{"compound": "amorphous InGaZnO4", "system": "Zn atom (neighbours O at 1.86, 2.01, 2.03 and 2.12 Å; nearest metal Ga at 2.77 Å), defect-free, quenched sample 1", "method": "LAK ΔSCF on r2SCAN geometries", "remark": "not checked against measurements; a learned potential made the glass", "Zn 2p binding energy relative to the average for zinc in the defect-free film [eV]": 0.65}
{"compound": "a-InGaZnO (In:Ga:Zn = 1:1:4)", "system": "Zn atom (neighbours O at 1.91 and 1.93 Å; H at 1.64 Å; nearest metal Zn at 2.57 Å; 1.64 Å from the defect) at an O vacancy holding one H (charge -1; as H on metal; the missing O was bonded to 4 Zn; nearest metals Zn at 1.1 Å, Zn at 1.6 Å, Zn at 2.2 Å, Zn at 3.2 Å and Zn at 3.3 Å)", "method": "HSE06 ΔSCF on r2SCAN geometries", "remark": "not checked against measurements; a learned potential made the glass; metals trap two of the electrons, and in HSE06 such forms are almost never as stable as charge +1; includes a lasting rearrangement of the glass; without the cell's charged background, about 0.2 eV higher per unit of positive charge", "Zn 2p binding energy relative to the average for zinc in the defect-free film [eV]": 0.26}
{"compound": "amorphous Ga-Zn mixed oxide with a molar Ga-to-Zn ratio of 1:1", "system": "Zn atom (neighbours O at 1.93, 2.00 and 2.01 Å; H at 1.69 and 2.09 Å; nearest metal Ga at 3.11 Å; 1.69 Å from the defect) at an O vacancy holding two H (charge 0; as two H on metals; the missing O was bonded to 2 Ga and 1 Zn; nearest metals Ga at 1.8 Å, Zn at 1.9 Å, Ga at 2.2 Å, Zn at 3.2 Å and Ga at 3.2 Å)", "method": "LAK ΔSCF on r2SCAN geometries", "remark": "not checked against measurements; a learned potential made the glass", "Zn 2p binding energy relative to the average for zinc in the defect-free film [eV]": -0.16}
{"compound": "a-InGaZnO (In:Ga:Zn = 2:1:1)", "system": "Zn atom (neighbours O at 1.94, 1.98 and 1.98 Å; H at 1.61 Å; nearest metal Zn at 2.82 Å; 1.61 Å from the defect) at interstitial H (charge -1; as H on metal; nearest metals Zn at 1.6 Å, Zn at 1.7 Å, In at 2.6 Å, Ga at 2.9 Å and Zn at 3.2 Å)", "method": "r2SCAN ΔSCF", "remark": "not checked against measurements; a learned potential made the glass; usually not the lowest form at this charge; includes a lasting rearrangement of the glass; without the cell's charged background, about 0.2 eV higher per unit of positive charge", "Zn 2p binding energy relative to the average for zinc in the defect-free film [eV]": 0.26}
{"compound": "a-InGaZnO (In:Ga:Zn = 5:1:3)", "system": "Zn atom (neighbours O at 1.92, 1.95 and 1.99 Å; H at 1.71 Å; nearest metal In at 3.21 Å; 1.71 Å from the defect) at interstitial H (charge -1; as H on metal; nearest metals Zn at 1.7 Å, In at 1.9 Å, In at 2.9 Å, Zn at 3.1 Å and In at 3.5 Å)", "method": "r2SCAN ΔSCF", "remark": "not checked against measurements; a learned potential made the glass; usually not the lowest form at this charge; includes a lasting rearrangement of the glass; without the cell's charged background, about 0.2 eV higher per unit of positive charge", "Zn 2p binding energy relative to the average for zinc in the defect-free film [eV]": -0.10}
{"compound": "amorphous In-Zn oxide (In:Zn = 1:3)", "system": "Zn atom (neighbours O at 1.86, 1.92 and 2.01 Å; nearest metal Zn at 2.91 Å; 2.82 Å from the defect) at interstitial H (charge +1; as a hydroxyl; nearest metals Zn at 2.3 Å, In at 2.7 Å, Zn at 2.7 Å, Zn at 2.8 Å and In at 2.8 Å)", "method": "LAK ΔSCF on r2SCAN geometries", "remark": "not checked against measurements; a learned potential made the glass; without the cell's charged background, about 0.2 eV higher per unit of positive charge", "Zn 2p binding energy relative to the average for zinc in the defect-free film [eV]": 0.09}
{"compound": "amorphous In-Zn mixed oxide with a molar In-to-Zn ratio of 1:2", "system": "Zn atom (neighbours O at 1.89, 1.93 and 1.97 Å; nearest metal Zn at 2.81 Å; 2.72 Å from the defect) at an O vacancy (charge +2; the missing O was bonded to 1 In and 3 Zn; nearest metals Zn at 2.0 Å, Zn at 2.2 Å, In at 2.4 Å, Zn at 2.7 Å and Zn at 3.3 Å)", "method": "r2SCAN ΔSCF", "remark": "not checked against measurements; a learned potential made the glass; includes a lasting rearrangement of the glass; without the cell's charged background, about 0.2 eV higher per unit of positive charge", "Zn 2p binding energy relative to the average for zinc in the defect-free film [eV]": 0.74}
{"compound": "a-InGaZnO (In:Ga:Zn = 1:1:2)", "system": "Zn atom (neighbours O at 1.90, 1.98, 1.98 and 1.99 Å; nearest metal In at 3.01 Å; 2.33 Å from the defect) at interstitial H (charge +1; as a hydroxyl; nearest metals Zn at 2.3 Å, In at 2.6 Å, In at 2.8 Å, Ga at 2.8 Å and Zn at 3.3 Å)", "method": "HSE06 ΔSCF on r2SCAN geometries", "remark": "not checked against measurements; a learned potential made the glass; without the cell's charged background, about 0.2 eV higher per unit of positive charge", "Zn 2p binding energy relative to the average for zinc in the defect-free film [eV]": 0.51}
{"compound": "amorphous Ga-Zn mixed oxide with a molar Ga-to-Zn ratio of 1:2", "system": "Zn atom (neighbours O at 1.88, 1.89 and 1.93 Å; nearest metal Ga at 2.91 Å; 2.44 Å from the defect) at interstitial H (charge +1; as a hydroxyl; nearest metals Ga at 2.4 Å, Zn at 2.4 Å, Zn at 2.4 Å, Zn at 2.7 Å and Zn at 2.9 Å)", "method": "r2SCAN ΔSCF", "remark": "not checked against measurements; a learned potential made the glass; includes a lasting rearrangement of the glass; without the cell's charged background, about 0.2 eV higher per unit of positive charge", "Zn 2p binding energy relative to the average for zinc in the defect-free film [eV]": 1.06}
{"compound": "amorphous In-Zn mixed oxide with a molar In-to-Zn ratio of 1:5", "system": "Zn atom (with a share of the trapped electrons; neighbours O at 1.97, 1.98 and 2.00 Å; nearest metal In at 2.80 Å; 4.17 Å from the defect) at interstitial H (charge -1; as a hydroxyl; nearest metals Zn at 2.4 Å, Zn at 2.4 Å, Zn at 2.6 Å, Zn at 2.8 Å and Zn at 2.9 Å)", "method": "HSE06 ΔSCF on r2SCAN geometries", "remark": "not checked against measurements; a learned potential made the glass; it may ionize in a larger cell; metals trap two of the electrons, and in HSE06 such forms are almost never as stable as charge +1; includes a lasting rearrangement of the glass; without the cell's charged background, about 0.2 eV higher per unit of positive charge", "Zn 2p binding energy relative to the average for zinc in the defect-free film [eV]": -0.05}
{"compound": "a-InGaZnO (In:Ga:Zn = 1:3:2)", "system": "Zn atom (neighbours O at 1.88, 2.02 and 2.27 Å; H at 1.57 Å; nearest metal Zn at 3.11 Å; 1.57 Å from the defect) at an O vacancy holding two H (charge 0; as two H on metals; the missing O was bonded to 1 Ga and 3 Zn; nearest metals Ga at 1.8 Å, Zn at 2.0 Å, Zn at 2.2 Å, Zn at 2.2 Å and Ga at 3.0 Å)", "method": "HSE06 ΔSCF on r2SCAN geometries", "remark": "not checked against measurements; a learned potential made the glass", "Zn 2p binding energy relative to the average for zinc in the defect-free film [eV]": 0.22}
{"compound": "a-InGaZnO (In:Ga:Zn = 1:3:6)", "system": "Zn atom (neighbours O at 1.92, 2.00 and 2.02 Å; H at 1.61 Å; nearest metal Zn at 2.88 Å; 1.61 Å from the defect) at interstitial H (charge -1; as H on metal; nearest metals Zn at 1.6 Å, Zn at 1.6 Å, In at 2.7 Å, Zn at 3.1 Å and Zn at 3.2 Å)", "method": "r2SCAN ΔSCF", "remark": "not checked against measurements; a learned potential made the glass; usually not the lowest form at this charge; includes a lasting rearrangement of the glass; without the cell's charged background, about 0.2 eV higher per unit of positive charge", "Zn 2p binding energy relative to the average for zinc in the defect-free film [eV]": 0.13}
{"compound": "amorphous In-Ga-Zn oxide (In:Ga:Zn = 10:1:1)", "system": "Zn atom (neighbours O at 2.01, 2.01, 2.02, 2.13 and 2.43 Å; nearest metal Ga at 3.01 Å; 2.42 Å from the defect) at interstitial H (charge +1; as a hydroxyl; nearest metals Zn at 2.4 Å, In at 2.6 Å, Ga at 2.6 Å, In at 2.7 Å and In at 2.8 Å)", "method": "LAK ΔSCF on r2SCAN geometries", "remark": "not checked against measurements; a learned potential made the glass; without the cell's charged background, about 0.2 eV higher per unit of positive charge", "Zn 2p binding energy relative to the average for zinc in the defect-free film [eV]": 0.48}
{"compound": "amorphous Ga-Zn mixed oxide with a molar Ga-to-Zn ratio of 1:5", "system": "Zn atom (with a share of the trapped electrons; neighbours O at 1.94 and 2.00 Å; nearest metal Zn at 2.43 Å; 2.22 Å from the defect) at an O vacancy holding one H (charge -1; as H on metal; the missing O was bonded to 4 Zn; nearest metals Zn at 1.7 Å, Zn at 2.1 Å, Zn at 2.2 Å, Zn at 2.7 Å and Ga at 3.1 Å)", "method": "LAK ΔSCF on r2SCAN geometries", "remark": "not checked against measurements; a learned potential made the glass; it may ionize in a larger cell; metals trap two of the electrons, and in HSE06 such forms are almost never as stable as charge +1; without the cell's charged background, about 0.2 eV higher per unit of positive charge", "Zn 2p binding energy relative to the average for zinc in the defect-free film [eV]": -0.55}
{"compound": "a-InGaZnO (In:Ga:Zn = 2:1:2)", "system": "Zn atom (neighbours O at 1.97, 1.99 and 2.05 Å; H at 1.63 Å; nearest metal Zn at 2.85 Å; 1.63 Å from the defect) at an O vacancy holding two H (charge 0; as two H on metals; the missing O was bonded to 1 In, 1 Ga and 2 Zn; nearest metals Zn at 2.0 Å, Zn at 2.0 Å, Ga at 2.5 Å, In at 2.8 Å and Zn at 3.1 Å)", "method": "LAK ΔSCF on r2SCAN geometries", "remark": "not checked against measurements; a learned potential made the glass; includes a lasting rearrangement of the glass", "Zn 2p binding energy relative to the average for zinc in the defect-free film [eV]": 0.65}
{"compound": "a-InGaZnO (In:Ga:Zn = 2:2:1)", "system": "Zn atom (neighbours O at 1.93, 2.02, 2.10, 2.10 and 2.21 Å; nearest metal Zn at 2.67 Å), quenched structure 4, no defects", "method": "HSE06 ΔSCF on r2SCAN geometries", "remark": "not checked against measurements; a learned potential made the glass", "Zn 2p binding energy relative to the average for zinc in the defect-free film [eV]": -0.08}